CdSnAs2 (cadmium tin arsenide) (space group Pmn2_1); SevenNet-l3i5 (machine-learned potential); ΔE vs. I-42d order 42.42 meV per atom
Hf2Pt2GaBi (space group Cm); HSE06 hybrid DFT (remark: doubtful: it includes the strain energy of another functional's geometry); ΔE vs. I-42d order -3.016 meV per atom
ordered AlP0.5Sb0.5 (space group Ama2); rSCAN (remark: doubtful: it includes the strain energy of another functional's geometry); ΔE vs. I-42d order 27.31 meV per atom
LiAlO2 (space group Cm); r2SCAN meta-GGA; ΔE vs. I-42d order 117.3 meV per atom